Calculated properties

[HSE06-D3(BJ)//r²SCAN+rVV10 with a ωB97M-V cluster correction] otherwise Cl-covered Si(001)-2×1, reaction Si2Cl6(g) → Si2Cl5* + Cl* (dissociative adsorption) at the two atoms of one dimer (bare Si and bare Si), 2.36 nm² cell (remark: not checked against measurements): reactant adsorption energy (negative if bound) = -0.81 eV, product energy relative to the isolated reactants = -2.33 eV
[RPBE//r²SCAN+rVV10] bare diamond(100), with symmetric dimers (2×1), etch step CF4(g) → CF3 (on 1 C) + F (on 1 C) (CF4 breaking its C-F bond), 1.01 nm² cell (remark: not checked against measurements; its electronic state is in doubt; r2SCAN+rVV10's magnetism here may be an artefact): reactant adsorption energy (negative if bound) = 0.14 eV, ΔE (separated reactants → product) = -0.96 eV
[HSE06-D3(BJ)//r²SCAN+rVV10] OH-terminated α-cristobalite SiO2(101) with 4.9 OH nm⁻² as single silanols, reaction O-Ti(OEt)3* + H → O-Ti(OEt)2* + EtOH (ligand's removal by a hydrogen atom; following O-H* + Ti(OEt)4 → O-Ti(OEt)3* + EtOH; the grafted Ti is bonded to one O of the surface), 1.63 nm² cell (remark: not checked against measurements): reactant adsorption energy (negative if bound) = 0.01 eV, ΔE from infinitely separated reactants to infinitely separated products = -0.50 eV, net energy change for adsorption plus surface reaction, starting from separated reactants and excluding product desorption = -1.20 eV, ΔE_des (gaseous product) = 0.70 eV
[rev-vdW-DF2//r²SCAN+rVV10] bare tetragonal SrTiO3(001), SrO-ended, etch step SF6(g) → 2 F (each on 2 Sr) + SF4 (on 1 Sr), where the SF4 is held only through its F, with no bond from its S to the surface (SF6 breaking its S-F bond), 1.21 nm² cell (remark: not checked against measurements): adsorption energy before reaction (negative if bound) = -0.20 eV, ΔE_rxn (separated reactants → product) = -1.27 eV
[r²SCAN+rVV10] hydroxylated bixbyite In2O3(111) with 3.4 bridging OH/nm², reaction O-H* + SiH3(NiPr2) → O-SiH3* + HNiPr2 (first ligand exchange), 1.78 nm² cell (remark: not checked against measurements): adsorption energy before reaction (negative if bound) = -0.95 eV, reaction energy after desorption of the gaseous product, relative to the separated reactants = -0.01 eV, reaction energy at the most stable site found, from separated reactants to separated products = -0.96 eV, E_rxn with the gaseous product still adsorbed, relative to the separated reactants = -1.28 eV, energy required to desorb the gaseous product = 1.27 eV
[HSE06-D3(BJ)//r²SCAN+rVV10 with a ωB97M-V cluster correction] (0001)-oriented β-Si3N4 capped with Cl and NH at respective areal densities of 6.0 and 6.0 per nm², etch step (*N)SiCl3 + HF(g) → *NH + SiCl3F(g) (HF breaking the last Si-N back bond; once the site has reacted with 2 HCl), 1.50 nm² cell (remark: not checked against measurements; includes the strain of a crowded layer): reactant adsorption energy (negative if bound) = -0.21 eV, relative energy of the separated products (separated reactants = 0) = -1.42 eV, energy of reaction from infinitely separated reactants to surface-bound products prior to desorption = -1.99 eV, E_des of the gaseous product = 0.57 eV
[HSE06-D3(BJ)//r²SCAN+rVV10 with a ωB97M-V cluster correction] Ge(001)-(2×1):H surface, apart from the reacting sites, reaction SiF4(g) → SiF3* + F* (dissociative adsorption) at the two atoms of one dimer (bare Ge and bare Ge), 2.56 nm² cell (remark: not checked against measurements): adsorption energy before reaction (negative if bound) = -0.30 eV, reaction energy ΔE, separated reactants → product = -0.71 eV
[HSE06-D3(BJ)//r²SCAN+rVV10] hydroxylated (-111) surface of monoclinic HfO2, bearing 2.3 terminal and 2.3 bridging OH groups per square nanometre, reaction O-H* + CoCp(CO)2 → O-Co(CO)2* + CpH (first ligand exchange), 1.31 nm² cell (remark: not checked against measurements): adsorption energy before reaction (negative if bound) = -1.06 eV, reaction energy after desorption of the gaseous product, relative to the separated reactants = 0.60 eV, reaction energy at the most stable site found, from separated reactants to separated products = 0.19 eV, E_rxn with the gaseous product still adsorbed, relative to the separated reactants = -0.12 eV, energy required to desorb the gaseous product = 0.71 eV
[r²SCAN+rVV10] clean (11-20) surface of GaN, reaction Mg(C5H5)2(g) → MgC5H5* + C5H5* (dissociative adsorption; MgC5H5 goes to the Ga atom and C5H5 to the N atom) at two bonded surface atoms (bare Ga and bare N), 1.14 nm² cell (remark: not checked against measurements): adsorption energy before reaction (negative if bound) = -1.50 eV
[RPBE//r²SCAN+rVV10] clean InN(11-20), reaction H2O(g) → OH* + H* (dissociative adsorption; OH goes to the In atom and H to the N atom) at two bonded surface atoms (bare In and bare N), 1.40 nm² cell (remark: not checked against measurements): adsorption energy before reaction (negative if bound) = -0.82 eV, reaction energy ΔE, separated reactants → product = -1.07 eV
[rev-vdW-DF2//r²SCAN+rVV10] bare bixbyite Y2O3(111), etch step CH3F(g) → CH3 (on 1 O) + F (on 3 Y) (CH3F breaking its C-F bond), 1.94 nm² cell (remark: not checked against measurements): reactant adsorption energy (negative if bound) = -0.70 eV, ΔE (separated reactants → product) = -2.81 eV
[rev-vdW-DF2//r²SCAN+rVV10] LaF3 (0001) surface, ligand transfer F* + HI → I* + HF, which hands I to a top La atom (originally bonded to 9 F), 1.33 nm² cell (remark: not checked against measurements; other bonds change too): adsorption energy before reaction (negative if bound) = -0.25 eV, ΔEr from isolated reactants to desorbed products = -0.05 eV, energy change from the separated reactants to the products as adsorbed, desorption not included = -0.51 eV, E_des(product) = 0.46 eV
[RPBE//r²SCAN+rVV10] InAs(001)-β2(2×4), clean, reaction Zn(C2H5)2(g) → ZnC2H5* + C2H5* (dissociative adsorption; ZnC2H5 goes to the As atom and C2H5 to the In atom) at a threefold atom at the trench's edge and the dimer atom that it bears (bare In and bare As), 2.96 nm² cell (remark: not checked against measurements): adsorption energy before reaction (negative if bound) = 0.34 eV, reaction energy ΔE, separated reactants → product = -0.39 eV
[rev-vdW-DF2//r²SCAN+rVV10] bare rutile TiO2(110), reaction ZnEt2 → ZnEt* + Et* (dissociative adsorption), 1.15 nm² cell (remark: not checked against measurements; sensitive to the slab's thickness): adsorption energy before reaction (negative if bound) = -0.75 eV, reaction energy ΔE, separated reactants → product = -1.07 eV
[HSE06-D3(BJ)//r²SCAN+rVV10] H/3C-SiC(001)-2×1, reaction NH2(g) + H* → NH3(g) (abstraction by a radical) at a surface Si atom, 1.52 nm² cell (remark: not checked against measurements; an electron probably moves on adsorption; its electronic state is in doubt; other bonds change too; the surface has already gained unpaired spins): adsorption energy before reaction (negative if bound) = -1.96 eV
[r²SCAN+rVV10] F-terminated α-Al2O3(0001) (10.2 F/nm²), ligand transfer F* + BCl3 → Cl* + BFCl2, which hands Cl to a top Al atom (originally bonded to 2 O and 2 F; already with 2 Cl in place of as many F), 1.37 nm² cell (remark: not checked against measurements; the starting surface has a lower form): adsorption energy before reaction (negative if bound) = -0.51 eV